DFT results

| formula | space group | case | theory | result |
|---|---|---|---|---|
| monoclinic C8H18N4O6 | P2_1/c | at 0.5 GPa | r2SCAN+D3(BJ) | theoretical minimum direct band gap 4.069 eV |
| monoclinic Lu2Hf2O7 | C2/m | - | HSE06 | theoretical minimum direct band gap 6.014 eV; median of the energy distribution of optical transitions 10.98 eV |